We ran PBEsol on Ag1 Pd1 Pt4 Si2 (Cm) and found that its formation energy is -0.45 eV per atom.

When ordered ZnS0.25Se0.75 (Pmm2) is calculated with HSE06, the bulk modulus is 65 GPa.